Relaxed structures from a DFT study of Sn at the Σ9 (221)[1-10] symmetric tilt grain boundary in fcc Rh

They can include metastable forms and reference structures, such as a clean host or a free molecule. Learned potentials proposed many of the starting structures, and made any amorphous part.

A periodic cell (Rh151Sn), relaxed in r2SCAN with the first 24 atoms held:
152
Lattice="5.3749 8.0623 0 -5.3749 8.0623 0 0 0 24.6096" pbc="T T T"
Rh 0.672 2.05 0.546
Rh -2.016 10.112 0.546
Rh 0.672 10.112 0.546
Rh 3.359 10.112 0.546
Rh -0.672 4.211 1.101
Rh 2.016 4.21 1.101
Rh -0.672 12.273 1.101
Rh 2.016 12.273 1.101
Rh -2.016 6.545 1.684
Rh 0.672 6.545 1.684
Rh 3.359 6.545 1.684
Rh 0.672 14.607 1.684
Rh -0.672 2.514 22.925
Rh -3.359 10.576 22.925
Rh -0.672 10.576 22.925
Rh 2.016 10.576 22.925
Rh -4.703 8.241 23.508
Rh -2.016 8.241 23.508
Rh 0.672 8.241 23.508
Rh 3.359 8.241 23.508
Rh -3.359 6.081 24.064
Rh -0.672 6.081 24.064
Rh 2.016 6.081 24.064
Rh -0.672 14.143 24.064
Rh -3.363 8.731 2.358
Rh -0.672 8.731 2.358
Rh 2.014 8.731 2.364
Rh 4.701 8.73 2.364
Rh 0.669 2.921 3.006
Rh -2.017 10.984 3.01
Rh 0.672 10.983 3.006
Rh 3.358 10.982 3.01
Rh -3.362 5.166 3.608
Rh -0.672 5.166 3.607
Rh 2.016 5.172 3.605
Rh -0.675 13.234 3.605
Rh -4.706 7.395 4.246
Rh -2.018 7.386 4.218
Rh 0.669 7.396 4.245
Rh 3.356 7.394 4.245
Rh -0.674 1.571 4.902
Rh -3.362 9.637 4.891
Rh -0.673 9.637 4.893
Rh 2.013 9.633 4.902
Rh -2.017 3.834 5.518
Rh 0.659 3.842 5.497
Rh -2.017 11.9 5.51
Rh 0.682 11.905 5.496
Rh -3.361 6.053 6.148
Rh -0.675 6.052 6.147
Rh 2.012 6.055 6.153
Rh -0.673 14.116 6.153
Rh -2.019 8.263 6.738
Rh -4.703 8.276 6.787
Rh 0.665 8.275 6.788
Rh 3.356 8.276 6.788
Rh -0.676 2.473 7.397
Rh 2.017 10.535 7.397
Rh -3.384 10.56 7.372
Rh -0.65 10.56 7.371
Rh 0.675 4.7 8.047
Rh 0.663 12.763 8.046
Rh -2.018 4.712 8.059
Rh -2.018 12.773 8.06
Rh -3.382 6.908 8.694
Rh -0.654 6.907 8.694
Rh 2.012 6.935 8.704
Rh -0.675 14.996 8.704
Rh 0.632 1.123 9.303
Sn -2.018 9.177 9.27
Rh 0.706 9.185 9.303
Rh 3.357 9.185 9.298
Rh -0.674 3.386 9.939
Rh 2.013 11.449 9.939
Rh 1.994 3.409 9.963
Rh -0.654 11.471 9.961
Rh -2.018 5.575 10.63
Rh 0.662 5.577 10.632
Rh 3.357 5.57 10.627
Rh 0.677 13.64 10.632
Rh 2.021 7.9 11.227
Rh 4.692 7.9 11.225
Rh -3.389 7.889 11.276
Rh -0.649 7.889 11.277
Rh 0.667 2.003 11.766
Rh -2.019 10.066 11.791
Rh 0.67 10.066 11.766
Rh 3.356 10.065 11.759
Rh -3.363 5.984 12.871
Rh -0.674 5.984 12.871
Rh 2.014 6.005 12.86
Rh -0.676 14.068 12.86
Rh -2.016 3.845 13.423
Rh 0.678 3.844 13.43
Rh -2.016 11.919 13.445
Rh 0.664 11.907 13.431
Rh -0.679 1.506 13.987
Rh -3.368 9.562 13.998
Rh -0.673 9.562 13.998
Rh 2.014 9.567 13.986
Rh -4.705 7.382 14.681
Rh -2.017 7.38 14.678
Rh 0.671 7.383 14.68
Rh 3.358 7.387 14.678
Rh -3.361 5.133 15.336
Rh -0.671 5.133 15.335
Rh 2.015 5.14 15.336
Rh -0.673 13.203 15.336
Rh 0.671 2.886 15.927
Rh -2.017 10.947 15.924
Rh 0.671 10.948 15.927
Rh 3.358 10.948 15.925
Rh -3.359 8.725 16.558
Rh -0.673 8.725 16.559
Rh 2.015 8.727 16.555
Rh 4.704 8.727 16.556
Rh -2.016 6.488 17.219
Rh 0.671 6.49 17.22
Rh 3.359 6.491 17.22
Rh 0.672 14.552 17.22
Rh -0.674 4.226 17.832
Rh 2.014 4.227 17.832
Rh -0.675 12.29 17.832
Rh 2.013 12.289 17.833
Rh 0.671 2.01 18.464
Rh -2.017 10.071 18.464
Rh 0.671 10.072 18.464
Rh 3.358 10.072 18.463
Rh -3.358 7.855 19.099
Rh -0.672 7.854 19.099
Rh 2.016 7.855 19.098
Rh 4.704 7.855 19.097
Rh -2.017 5.594 19.711
Rh 0.67 5.594 19.71
Rh 3.358 5.594 19.711
Rh 0.67 13.656 19.71
Rh -0.674 3.355 20.37
Rh 2.014 3.355 20.37
Rh -0.674 11.418 20.37
Rh 2.013 11.418 20.37
Rh 0.671 1.132 21.003
Rh -2.017 9.194 21.003
Rh 0.671 9.194 21.003
Rh 3.358 9.194 21.002
Rh -3.361 6.947 21.6
Rh -0.673 6.947 21.6
Rh 2.014 6.947 21.599
Rh -0.673 15.01 21.599
Rh -2.017 4.698 22.249
Rh 0.671 4.697 22.248
Rh -2.017 12.76 22.249
Rh 0.67 12.76 22.248

A slab (Rh151Sn, net moment 5 μB), relaxed in r2SCAN with the first 24 atoms held:
152
Lattice="5.3749 8.0623 0 -5.3749 8.0623 0 0 0 36.47" pbc="T T F"
Rh -0.674 2.498 16.539
Rh -3.361 10.56 16.539
Rh -0.673 10.56 16.539
Rh 2.014 10.56 16.539
Rh -4.705 8.234 17.149
Rh -2.017 8.234 17.149
Rh 0.67 8.234 17.149
Rh 3.358 8.234 17.149
Rh -3.361 6.07 17.683
Rh -0.674 6.07 17.683
Rh 2.014 6.069 17.683
Rh -0.673 14.132 17.683
Rh 0.67 2.067 18.78
Rh -2.017 10.13 18.78
Rh 0.67 10.13 18.78
Rh 3.358 10.13 18.78
Rh -0.674 4.225 19.342
Rh 2.014 4.225 19.342
Rh -0.673 12.287 19.342
Rh 2.014 12.287 19.342
Rh -2.017 6.571 19.915
Rh 0.67 6.571 19.915
Rh 3.358 6.571 19.915
Rh 0.67 14.633 19.915
Rh -3.365 5.971 6.501
Rh -0.677 5.971 6.501
Rh 2.01 5.971 6.501
Rh -0.677 14.033 6.501
Rh -2.021 3.79 7.076
Rh 0.666 3.79 7.076
Rh -2.021 11.852 7.076
Rh 0.666 11.852 7.076
Rh -0.677 1.584 7.683
Rh -3.365 9.647 7.683
Rh -0.677 9.647 7.683
Rh 2.01 9.647 7.683
Rh -4.706 7.412 8.237
Rh -2.019 7.412 8.237
Rh 0.669 7.411 8.237
Rh 3.356 7.412 8.237
Rh -3.36 5.15 8.934
Rh -0.673 5.15 8.934
Rh 2.014 5.15 8.934
Rh -0.673 13.212 8.934
Rh 0.671 2.882 9.569
Rh -2.016 10.944 9.569
Rh 0.671 10.944 9.569
Rh 3.359 10.944 9.569
Rh -3.36 8.699 10.166
Rh -0.673 8.7 10.166
Rh 2.014 8.7 10.166
Rh 4.702 8.7 10.166
Rh -2.017 6.474 10.823
Rh 0.67 6.474 10.823
Rh 3.357 6.474 10.823
Rh 0.67 14.536 10.823
Rh -0.675 4.231 11.432
Rh 2.012 4.232 11.432
Rh -0.675 12.294 11.431
Rh 2.013 12.294 11.431
Rh 0.669 2.007 12.082
Rh -2.018 10.069 12.082
Rh 0.669 10.069 12.082
Rh 3.357 10.069 12.082
Rh -3.361 7.854 12.704
Rh -0.674 7.854 12.704
Rh 2.014 7.854 12.704
Rh 4.701 7.854 12.704
Rh -2.018 5.595 13.331
Rh 0.67 5.596 13.331
Rh 3.357 5.595 13.331
Rh 0.67 13.658 13.331
Rh -0.675 3.348 13.989
Rh 2.012 3.348 13.989
Rh -0.675 11.41 13.989
Rh 2.012 11.41 13.989
Rh 0.669 1.122 14.62
Rh -2.018 9.185 14.62
Rh 0.669 9.184 14.62
Rh 3.356 9.184 14.62
Rh -3.362 6.948 15.224
Rh -0.675 6.948 15.224
Rh 2.012 6.948 15.224
Rh -0.675 15.011 15.224
Rh -2.019 4.691 15.861
Rh 0.669 4.691 15.861
Rh -2.019 12.754 15.862
Rh 0.669 12.753 15.861
Rh -3.363 8.754 20.608
Rh -0.674 8.754 20.608
Rh 2.012 8.752 20.606
Rh 4.701 8.753 20.606
Rh 0.669 2.943 21.25
Rh -2.019 11.006 21.253
Rh 0.669 11.005 21.251
Rh 3.356 11.004 21.25
Rh -3.361 5.189 21.845
Rh -0.675 5.189 21.846
Rh 2.015 5.187 21.848
Rh -0.676 13.249 21.848
Rh -4.706 7.411 22.481
Rh -2.019 7.411 22.489
Rh 0.669 7.411 22.48
Rh 3.357 7.412 22.477
Rh -0.674 1.592 23.141
Rh -3.362 9.658 23.14
Rh -0.673 9.658 23.14
Rh 2.013 9.654 23.141
Rh -2.017 3.853 23.763
Rh 0.671 3.851 23.76
Rh -2.018 11.912 23.773
Rh 0.669 11.914 23.76
Rh -3.367 6.062 24.392
Rh -0.67 6.063 24.391
Rh 2.014 6.071 24.383
Rh -0.677 14.133 24.383
Rh -4.705 8.294 25.041
Rh -2.018 8.28 25.006
Rh 0.668 8.294 25.041
Rh 3.356 8.293 25.038
Rh -0.673 2.475 25.648
Rh 2.014 10.538 25.648
Rh -3.359 10.533 25.654
Rh -0.676 10.532 25.655
Rh -2.017 4.706 26.311
Rh 0.661 4.708 26.285
Rh -2.017 12.761 26.303
Rh 0.68 12.77 26.285
Rh 2.013 6.94 26.898
Rh -3.356 6.955 26.908
Rh -0.676 6.954 26.907
Rh -0.67 15.003 26.898
Rh 0.677 1.153 27.544
Rh -2.017 9.208 27.537
Rh 0.664 9.216 27.546
Rh 3.358 9.208 27.53
Rh -0.665 3.411 28.223
Rh 2.006 3.416 28.224
Rh -0.67 11.479 28.224
Rh 2.006 11.474 28.225
Rh 0.676 5.636 28.789
Rh -2.02 5.656 28.793
Rh 3.356 5.652 28.779
Rh 0.658 13.698 28.79
Rh -3.387 7.834 29.393
Rh -0.654 7.832 29.394
Rh 2.003 7.848 29.395
Rh 4.703 7.848 29.394
Rh 0.625 1.981 29.998
Rh 0.711 10.045 29.998
Rh 3.355 10.034 29.96
Sn -2.018 10.101 30.218

A slab (Rh152Sn, net moment 5.1 μB), relaxed in r2SCAN with the first 24 atoms held:
153
Lattice="5.3749 8.0623 0 -5.3749 8.0623 0 0 0 36.47" pbc="T T F"
Rh -0.674 2.498 16.539
Rh -3.361 10.56 16.539
Rh -0.673 10.56 16.539
Rh 2.014 10.56 16.539
Rh -4.705 8.234 17.149
Rh -2.017 8.234 17.149
Rh 0.67 8.234 17.149
Rh 3.358 8.234 17.149
Rh -3.361 6.07 17.683
Rh -0.674 6.07 17.683
Rh 2.014 6.069 17.683
Rh -0.673 14.132 17.683
Rh 0.67 2.067 18.78
Rh -2.017 10.13 18.78
Rh 0.67 10.13 18.78
Rh 3.358 10.13 18.78
Rh -0.674 4.225 19.342
Rh 2.014 4.225 19.342
Rh -0.673 12.287 19.342
Rh 2.014 12.287 19.342
Rh -2.017 6.571 19.915
Rh 0.67 6.571 19.915
Rh 3.358 6.571 19.915
Rh 0.67 14.633 19.915
Sn -4.706 8.252 5.743
Rh -3.35 5.981 6.466
Rh -0.677 5.975 6.499
Rh 2.01 5.974 6.5
Rh -0.692 14.045 6.464
Rh -2.019 3.785 7.075
Rh 0.667 3.805 7.057
Rh -2.022 11.848 7.077
Rh 0.667 11.872 7.069
Rh -0.69 1.586 7.628
Rh -3.348 9.649 7.626
Rh -0.675 9.652 7.684
Rh 2.011 9.652 7.684
Rh -2 7.409 8.237
Rh 0.669 7.413 8.238
Rh 3.337 7.407 8.238
Rh -4.707 7.385 8.293
Rh -3.356 5.147 8.932
Rh -0.67 5.139 8.93
Rh 2.012 5.139 8.932
Rh -0.676 13.21 8.931
Rh 0.671 2.872 9.555
Rh -2.014 10.948 9.576
Rh 3.355 10.949 9.576
Rh 0.672 10.952 9.562
Rh -3.36 8.701 10.16
Rh -0.674 8.707 10.167
Rh 2.016 8.706 10.166
Rh 4.7 8.701 10.16
Rh -2.016 6.475 10.816
Rh 0.67 6.473 10.821
Rh 3.357 6.475 10.817
Rh 0.67 14.529 10.845
Rh -0.675 4.232 11.43
Rh 2.012 4.231 11.43
Rh -0.673 12.296 11.442
Rh 2.011 12.297 11.443
Rh 0.669 2.004 12.072
Rh -2.018 10.069 12.082
Rh 0.669 10.07 12.083
Rh 3.355 10.069 12.082
Rh -3.359 7.853 12.706
Rh -0.673 7.855 12.704
Rh 2.013 7.855 12.704
Rh 4.7 7.852 12.706
Rh -2.014 5.596 13.329
Rh 0.67 5.596 13.33
Rh 3.354 5.595 13.329
Rh 0.67 13.652 13.334
Rh -0.674 3.347 13.986
Rh 2.011 3.346 13.987
Rh -0.676 11.411 13.991
Rh 2.012 11.411 13.991
Rh 0.669 1.123 14.617
Rh -2.019 9.184 14.621
Rh 0.669 9.184 14.622
Rh 3.357 9.184 14.621
Rh -3.362 6.947 15.221
Rh -0.675 6.947 15.224
Rh 2.013 6.948 15.224
Rh -0.675 15.01 15.222
Rh -2.017 4.69 15.863
Rh 0.669 4.69 15.86
Rh -2.021 12.752 15.862
Rh 0.669 12.754 15.861
Rh -3.363 8.754 20.608
Rh -0.675 8.754 20.608
Rh 2.012 8.754 20.608
Rh 4.7 8.754 20.608
Rh 0.669 2.944 21.251
Rh -2.019 11.007 21.251
Rh 0.669 11.007 21.251
Rh 3.356 11.007 21.251
Rh -3.362 5.189 21.848
Rh -0.675 5.188 21.848
Rh 2.013 5.188 21.848
Rh -0.674 13.251 21.848
Rh -4.706 7.411 22.48
Rh -2.019 7.411 22.479
Rh 0.669 7.41 22.479
Rh 3.356 7.411 22.479
Rh -0.674 1.593 23.141
Rh -3.361 9.655 23.141
Rh -0.674 9.655 23.141
Rh 2.014 9.655 23.141
Rh -2.017 3.854 23.765
Rh 0.67 3.854 23.765
Rh -2.017 11.917 23.765
Rh 0.67 11.917 23.765
Rh -3.362 6.07 24.387
Rh -0.674 6.07 24.387
Rh 2.013 6.07 24.387
Rh -0.674 14.132 24.387
Rh -4.706 8.293 25.04
Rh -2.019 8.293 25.04
Rh 0.669 8.293 25.04
Rh 3.356 8.293 25.04
Rh -0.673 2.474 25.647
Rh -3.361 10.536 25.646
Rh -0.673 10.537 25.646
Rh 2.014 10.537 25.646
Rh -2.016 4.7 26.303
Rh 0.671 4.7 26.303
Rh -2.016 12.762 26.303
Rh 0.671 12.762 26.303
Rh -3.36 6.943 26.902
Rh -0.672 6.943 26.902
Rh 2.015 6.943 26.902
Rh -0.672 15.006 26.902
Rh 0.671 1.15 27.536
Rh -2.017 9.212 27.536
Rh 0.671 9.212 27.536
Rh 3.358 9.212 27.536
Rh -0.675 3.411 28.232
Rh 2.013 3.412 28.232
Rh -0.675 11.474 28.232
Rh 2.013 11.474 28.232
Rh -2.021 5.646 28.788
Rh 0.667 5.646 28.788
Rh 3.354 5.646 28.788
Rh 0.667 13.709 28.788
Rh -3.364 7.853 29.394
Rh -0.677 7.853 29.394
Rh 2.01 7.853 29.394
Rh 4.698 7.853 29.394
Rh 0.667 1.972 29.969
Rh -2.021 10.034 29.968
Rh 0.667 10.034 29.968
Rh 3.354 10.034 29.969

A slab (Rh151Sn, net moment 5.6 μB), relaxed in r2SCAN with the first 24 atoms held:
152
Lattice="5.3749 8.0623 0 -5.3749 8.0623 0 0 0 36.47" pbc="T T F"
Rh -0.674 2.498 16.539
Rh -3.361 10.56 16.539
Rh -0.673 10.56 16.539
Rh 2.014 10.56 16.539
Rh -4.705 8.234 17.149
Rh -2.017 8.234 17.149
Rh 0.67 8.234 17.149
Rh 3.358 8.234 17.149
Rh -3.361 6.07 17.683
Rh -0.674 6.07 17.683
Rh 2.014 6.069 17.683
Rh -0.673 14.132 17.683
Rh 0.67 2.067 18.78
Rh -2.017 10.13 18.78
Rh 0.67 10.13 18.78
Rh 3.358 10.13 18.78
Rh -0.674 4.225 19.342
Rh 2.014 4.225 19.342
Rh -0.673 12.287 19.342
Rh 2.014 12.287 19.342
Rh -2.017 6.571 19.915
Rh 0.67 6.571 19.915
Rh 3.358 6.571 19.915
Rh 0.67 14.633 19.915
Rh -3.365 5.971 6.5
Rh -0.677 5.971 6.5
Rh 2.01 5.971 6.5
Rh -0.677 14.034 6.5
Rh -2.021 3.79 7.075
Rh 0.666 3.79 7.075
Rh -2.021 11.852 7.076
Rh 0.667 11.852 7.076
Rh -0.677 1.585 7.682
Rh -3.364 9.647 7.682
Rh -0.677 9.647 7.682
Rh 2.01 9.647 7.682
Rh -4.706 7.412 8.236
Rh -2.019 7.411 8.236
Rh 0.669 7.412 8.237
Rh 3.356 7.412 8.236
Rh -3.36 5.15 8.933
Rh -0.673 5.15 8.933
Rh 2.014 5.15 8.933
Rh -0.673 13.212 8.933
Rh 0.671 2.882 9.569
Rh -2.016 10.944 9.569
Rh 0.671 10.944 9.569
Rh 3.359 10.944 9.569
Rh -3.36 8.699 10.166
Rh -0.673 8.699 10.166
Rh 2.015 8.699 10.166
Rh 4.702 8.699 10.166
Rh -2.017 6.474 10.822
Rh 0.67 6.474 10.822
Rh 3.358 6.474 10.822
Rh 0.67 14.536 10.822
Rh -0.675 4.231 11.431
Rh 2.013 4.231 11.431
Rh -0.675 12.294 11.431
Rh 2.013 12.294 11.431
Rh 0.669 2.007 12.081
Rh -2.018 10.069 12.081
Rh 0.669 10.069 12.081
Rh 3.357 10.069 12.081
Rh -3.361 7.854 12.703
Rh -0.673 7.854 12.704
Rh 2.014 7.854 12.703
Rh 4.701 7.854 12.704
Rh -2.018 5.595 13.331
Rh 0.67 5.595 13.331
Rh 3.357 5.595 13.331
Rh 0.67 13.658 13.331
Rh -0.675 3.347 13.988
Rh 2.012 3.347 13.989
Rh -0.675 11.41 13.988
Rh 2.012 11.41 13.989
Rh 0.669 1.122 14.62
Rh -2.018 9.184 14.62
Rh 0.669 9.184 14.62
Rh 3.356 9.184 14.62
Rh -3.363 6.948 15.223
Rh -0.675 6.948 15.224
Rh 2.013 6.948 15.224
Rh -0.675 15.01 15.224
Rh -2.019 4.691 15.861
Rh 0.669 4.691 15.861
Rh -2.019 12.753 15.861
Rh 0.669 12.753 15.861
Rh -3.362 8.753 20.604
Rh -0.675 8.751 20.607
Rh 2.013 8.753 20.604
Rh 4.7 8.753 20.61
Rh -2.019 11.003 21.25
Rh 0.667 2.941 21.25
Rh 0.669 11.003 21.251
Rh 3.358 11.004 21.251
Rh -3.361 5.187 21.846
Rh -0.674 5.187 21.846
Rh 2.013 5.187 21.846
Rh -0.674 13.245 21.857
Rh -4.706 7.409 22.48
Rh -2.019 7.409 22.477
Rh 0.67 7.409 22.477
Rh 3.356 7.409 22.481
Rh -0.674 1.586 23.148
Rh -3.363 9.65 23.137
Rh 2.015 9.649 23.138
Rh -0.674 9.651 23.14
Rh -2.014 3.852 23.762
Rh 0.667 3.851 23.763
Rh -2.023 11.909 23.768
Rh 0.676 11.909 23.766
Rh -3.363 6.071 24.384
Rh -0.674 6.069 24.382
Rh 2.014 6.069 24.384
Rh -0.674 14.13 24.375
Rh -2.02 8.291 25.039
Rh 0.67 8.291 25.039
Rh 3.356 8.29 25.048
Rh -4.707 8.29 25.05
Rh -3.355 10.541 25.631
Rh -0.674 10.539 25.648
Rh 2.007 10.544 25.63
Rh -0.675 2.469 25.65
Rh -2.018 4.701 26.294
Rh 0.672 4.701 26.295
Rh -2.009 12.771 26.299
Rh 0.664 12.772 26.299
Rh -3.368 6.94 26.907
Rh -0.673 6.942 26.897
Rh 2.02 6.94 26.908
Rh -0.674 15.025 26.946
Rh 0.665 1.145 27.548
Rh -2.02 9.212 27.526
Rh 0.674 9.213 27.526
Rh 3.361 9.206 27.547
Rh -0.676 3.397 28.227
Rh 2.005 3.399 28.218
Rh -0.674 11.474 28.223
Rh 2.021 11.463 28.217
Rh -2.017 5.631 28.785
Rh 0.662 5.631 28.784
Rh 3.312 5.607 28.801
Rh 0.708 13.668 28.8
Rh -3.309 7.849 29.404
Rh -0.677 7.847 29.395
Rh 1.955 7.847 29.404
Sn 4.699 7.737 29.771
Rh 0.675 1.99 29.983
Rh -2.017 10.039 29.962
Rh 0.667 10.038 29.962
Rh 3.347 10.054 29.982

A slab (Rh151Sn, net moment 9.1 μB), relaxed in r2SCAN with the first 24 atoms held:
152
Lattice="5.3749 8.0623 0 -5.3749 8.0623 0 0 0 36.47" pbc="T T F"
Rh -0.674 2.498 16.539
Rh -3.361 10.56 16.539
Rh -0.673 10.56 16.539
Rh 2.014 10.56 16.539
Rh -4.705 8.234 17.149
Rh -2.017 8.234 17.149
Rh 0.67 8.234 17.149
Rh 3.358 8.234 17.149
Rh -3.361 6.07 17.683
Rh -0.674 6.07 17.683
Rh 2.014 6.069 17.683
Rh -0.673 14.132 17.683
Rh 0.67 2.067 18.78
Rh -2.017 10.13 18.78
Rh 0.67 10.13 18.78
Rh 3.358 10.13 18.78
Rh -0.674 4.225 19.342
Rh 2.014 4.225 19.342
Rh -0.673 12.287 19.342
Rh 2.014 12.287 19.342
Rh -2.017 6.571 19.915
Rh 0.67 6.571 19.915
Rh 3.358 6.571 19.915
Rh 0.67 14.633 19.915
Rh -3.365 5.971 6.501
Rh -0.677 5.971 6.501
Rh 2.01 5.971 6.501
Rh -0.677 14.034 6.501
Rh -2.021 3.79 7.076
Rh 0.666 3.79 7.076
Rh -2.021 11.852 7.076
Rh 0.666 11.853 7.076
Rh -0.677 1.585 7.682
Rh -3.365 9.647 7.682
Rh -0.677 9.647 7.682
Rh 2.01 9.647 7.682
Rh -4.706 7.412 8.237
Rh -2.019 7.411 8.237
Rh 0.668 7.411 8.237
Rh 3.356 7.412 8.237
Rh -3.36 5.15 8.934
Rh -0.673 5.15 8.934
Rh 2.014 5.15 8.934
Rh -0.673 13.212 8.934
Rh 0.671 2.882 9.569
Rh -2.016 10.944 9.569
Rh 0.671 10.944 9.569
Rh 3.359 10.944 9.569
Rh -3.36 8.699 10.166
Rh -0.673 8.7 10.166
Rh 2.014 8.699 10.166
Rh 4.702 8.699 10.166
Rh -2.017 6.474 10.823
Rh 0.67 6.474 10.823
Rh 3.357 6.474 10.823
Rh 0.67 14.536 10.823
Rh -0.675 4.232 11.431
Rh 2.013 4.231 11.431
Rh -0.675 12.294 11.431
Rh 2.012 12.294 11.431
Rh 0.669 2.007 12.082
Rh -2.018 10.069 12.082
Rh 0.669 10.069 12.081
Rh 3.357 10.069 12.081
Rh -3.361 7.854 12.704
Rh -0.673 7.854 12.703
Rh 2.014 7.854 12.704
Rh 4.701 7.854 12.704
Rh -2.018 5.595 13.331
Rh 0.67 5.595 13.331
Rh 3.357 5.595 13.331
Rh 0.67 13.658 13.331
Rh -0.675 3.348 13.989
Rh 2.012 3.348 13.989
Rh -0.675 11.41 13.989
Rh 2.012 11.41 13.989
Rh 0.669 1.123 14.62
Rh -2.018 9.185 14.62
Rh 0.669 9.185 14.62
Rh 3.356 9.184 14.62
Rh -3.362 6.948 15.224
Rh -0.675 6.948 15.224
Rh 2.012 6.948 15.224
Rh -0.675 15.011 15.224
Rh -2.019 4.691 15.861
Rh 0.668 4.691 15.861
Rh -2.019 12.754 15.861
Rh 0.669 12.753 15.861
Rh -3.362 8.754 20.605
Rh -0.674 8.754 20.606
Rh 2.014 8.753 20.608
Rh 4.699 8.753 20.608
Rh 3.356 11.008 21.25
Rh 0.669 2.943 21.251
Rh -2.018 11.003 21.262
Rh 0.668 11.005 21.251
Rh -3.363 5.188 21.847
Rh -0.673 5.188 21.847
Rh 2.012 5.189 21.848
Rh -0.675 13.251 21.848
Rh -4.708 7.409 22.477
Rh -2.019 7.409 22.477
Rh 0.67 7.409 22.477
Rh 3.356 7.408 22.485
Rh -0.678 1.591 23.14
Rh -3.366 9.648 23.144
Rh -0.67 9.648 23.143
Rh 2.017 9.655 23.14
Rh -2.017 11.908 23.749
Rh -2.017 3.854 23.762
Rh 0.669 3.854 23.764
Rh 0.672 11.918 23.765
Rh -3.362 6.072 24.385
Rh -0.673 6.071 24.386
Rh 2.014 6.068 24.394
Rh -0.674 14.13 24.395
Rh -4.698 8.301 25.024
Rh -2.018 8.297 25.04
Rh 0.661 8.302 25.023
Rh 3.356 8.288 25.049
Rh -0.672 2.474 25.644
Rh -3.356 10.542 25.649
Rh -0.678 10.542 25.648
Rh 2.013 10.537 25.644
Rh -2.017 4.703 26.297
Rh 0.674 4.706 26.306
Rh -2.018 12.776 26.293
Rh 0.665 12.769 26.306
Rh -3.364 6.949 26.897
Rh -0.668 6.949 26.896
Rh 2.016 6.938 26.921
Rh -0.676 15.001 26.921
Rh 0.663 1.139 27.527
Rh -2.017 9.21 27.536
Rh 0.676 9.202 27.526
Rh 3.357 9.204 27.542
Rh -0.673 3.404 28.224
Rh 1.999 3.404 28.232
Rh -0.66 11.463 28.231
Rh 2.011 11.467 28.224
Rh -2.019 5.649 28.793
Rh 0.604 5.632 28.798
Rh 0.732 13.695 28.801
Sn 3.356 5.558 29.122
Rh -3.371 7.859 29.393
Rh -0.669 7.859 29.394
Rh 1.996 7.9 29.436
Rh 4.712 7.898 29.436
Rh 0.674 1.98 29.985
Rh -2.019 10.031 29.975
Rh 0.663 10.045 29.986
Rh 3.356 10.059 29.982
